First-principles data

formula; space group; system; method; remark; substitution energy [eV]
Al3PAs2; Imm2; Ge substituting for P, 1 in 5; PBE; doubtful: it includes the strain energy of another functional's geometry; 2.30
Sn3GeO8; Cmmm; Sb atom occupying a Sn lattice site (Sb_{Sn}) (site 2 of 2), 1 in 6; LDA; doubtful: it includes the strain energy of another functional's geometry; 2.02
NaZnAs (sodium zinc arsenide); P4/nmm; Ga atom occupying a Zn lattice site (Ga_{Zn}), 1 in 8; SevenNet-l3i5 (machine-learned potential); -; 0.20
hexagonal TiB2; -; Sc atom occupying a Ti lattice site (Sc_{Ti}), 1 in 8; PBE; doubtful: it includes the strain energy of another functional's geometry; 0.68
Be-Ir-Ga-Al compound Be2Ir4GaAl; R-3m; Si atom occupying an Al lattice site (Si_{Al}), 1 in 4; MACE-MPA-0 (machine-learned potential); -; 0.03
HfNbS4 (hafnium niobium sulfide); P-3m1; vanadium atom occupying a Nb lattice site, 1 in 4; LDA; doubtful; 0.74
NbW3S8 (niobium tungsten sulfide); Pmm2; As atom occupying a S lattice site (As_{S}) (site 3 of 4), 1 in 16; SCAN; doubtful: it includes the strain energy of another functional's geometry; 2.16
Na2CuTiS4 (sodium copper titanium sulfide); P-6m2; Ta atom occupying a Ti lattice site (Ta_{Ti}), 1 in 4; AM05; doubtful: it includes the strain energy of another functional's geometry; 0.71